| Formula | Space group | System | Functional | Remark | Result | expt. |
|---|---|---|---|---|---|---|
| Co$_{7}$Ga$_{3}$ | C2/m | He$_\text{i}$ center | r2SCAN | - | binding energy (BE) of one additional He atom -4.59 eV; ΔV on adding one He atom 9.1 Å3; total magnetic moment of the cell with one extra He atom relative to the pristine cell 0.22 Bohr magnetons | - |
| pyrochlore Sm$_{2}$Sn$_{2}$O$_{7}$(111) surface | - | - | r2SCAN | may be polar | surface formation energy 1.72 J/m² | - |
| Ca$_{2}$GaTaO$_{6}$ | P2$_{1}$/m | - | r2SCAN | - | modulus of rigidity (G) 96 GPa; E 244 GPa | - |
| CaBi2Te4 | R-3m | - | r2SCAN+rVV10 | - | magnetic moment 0.00 μB per atom | - |
| AgPb16Zr12Ti3O48 | P1 | - | r2SCAN | - | modulus of rigidity (G) 51 GPa; E 131 GPa | - |
| anti-bixbyite Ca$_{3}$N$_{2}$ | - | - | r2SCAN | - | E$_{form}$ -0.95 eV per atom | formation enthalpy = -0.895 eV/atom |
| PrBi2O4Br | P4/mmm | - | HSE06 | 4f moments left out | magnetic moment 0.00 μB per atom | - |
| ZrAsS(010) surface | Immm | - | r2SCAN+rVV10 | - | work function φ 4.90 eV | - |
| MgGe(BO3)2 | R-3 | neutral O vacancy | r2SCAN | - | ΔM$_{tot}$ per vacancy 0.00 Bohr magnetons | - |
| Y$_{3}$Pd$_{2}$In$_{3}$(010) surface | Cmcm | - | r2SCAN | - | work function φ 3.22 eV | - |
| AgSc$_{6}$S$_{4}$ | Cmcm | - | r2SCAN | - | E$_{form}$ -1.61 eV per atom | - |
| CaSiH | R-3m | - | r2SCAN | - | magnetic moment 0.00 μB per atom | - |
| MgHfN$_{2}$ | I4$_{1}$/amd | - | HSE06 with spin-orbit coupling where it matters, at 300 K | - | density of states effective mass of holes calculated with the HSE06 hybrid functional 0.76 m_0 | - |
| chalcopyrite AgAlS$_{2}$(110) surface | - | - | r2SCAN | - | surface formation energy 0.57 J/m² | - |
| CoGe2 | Cmce | - | r2SCAN | - | bulk modulus 145 GPa | - |
| Hf18Cu24Si12C | Amm2 | no spin | r2SCAN | - | calculated density 10.37 g/cm^3; cohesive energy (E$_{coh}$) 5.44 eV per atom; DOS at E$_{F}$ 0.294 per eV per atom | - |
| Sr$_{2}$CuN$_{2}$ | I4/mmm | - | r2SCAN+rVV10 | the magnetic order is undecided | magnetic moment 0.00 μB per atom | - |
| MnSn$_{2}$O$_{6}$ | P4$_{2}$/mnm | - | r2SCAN | - | E$_{form}$ -1.87 eV per atom | - |
| PrNi2Si2 | I4/mmm | (103) surface | the study of adsorption in HSE06 (starting from r2SCAN's structures) | - | hybrid-DFT (HSE06) adsorption energy for *H -0.609 eV; adsorption energy E$_{ads}$ of CO calculated with the HSE06 hybrid functional -1.34 eV; atomic hydrogen adsorption energy minus CO adsorption energy with the HSE06 hybrid functional 0.73 eV | - |
| YZnPO | P4/nmm | - | NEVPT2 | - | position of the ⁴A_2(⁴F) → ⁴T_1(⁴F) band of Co²⁺ 0.885 eV; energy of the ⁴T_1(⁴P) absorption band of Co²⁺ 2.28 eV | - |
| Ba$_{2}$GeSe | C2/m | - | r2SCAN | - | atomic volume 36.9 Å³ per atom | - |
| orthorhombic perovskite SrPbO$_{3}$(010) surface | - | - | PBEsol | may be polar | surface formation energy 0.92 J/m² | - |
| Rb$_{2}$BaTa$_{2}$O$_{7}$ | I4/mmm | - | LDA | - | static dielectric constant for point-charge screening 31.9 | - |
| Pd$_{4}$As$_{3}$Se$_{5}$ | R3 | - | r2SCAN | - | bulk modulus 100 GPa | - |
| TaPt$_{2}$ | Cmcm | - | r2SCAN | - | modulus of rigidity (G) 85 GPa; E 231 GPa | - |
| Ge$_{3}$N$_{4}$ | P31c | Ga$_\text{Ge}$ center | the study of a defect (r2SCAN, along one configuration coordinate) | - | full width at half height of the defect luminescence band at 300 K 0.53 eV; HR factor of the defect 12.3 | - |
| Sr$_{3}$Ga$_{2}$O$_{6}$(100) surface | P2$_{1}$ | - | r2SCAN+rVV10 | from the mean of two faces 0.7 eV apart | semilocal ionization energy 4.45 eV; semi-local DFT electron affinity (EA) 0.82 eV | - |
| CaAg$_{5}$In(110) surface | Pnma | - | r2SCAN | - | work function φ 3.86 eV | - |
| HfNbC$_{2}$ | R$\bar{3}$m | - | r2SCAN+rVV10 | - | bulk modulus 285 GPa | - |
| Nb2Pd | Fmmm | - | r2SCAN+rVV10 | - | magnetic moment 0.00 μB per atom | - |
| CrVO4-type TlPO$_{4}$(112) surface | - | - | DD-RSH-CAM, as a correction to r2SCAN+rVV10 | - | ionisation energy (DD-RSH-CAM) 10.38 eV; E$_{vac}$ − E$_{CBM}$ (DD-RSH-CAM) 6.25 eV | - |
| HgAu$_{2}$GeSe$_{3}$S | Cm | - | HSE06+D3 | - | E$_{form}$ -0.11 eV per atom | - |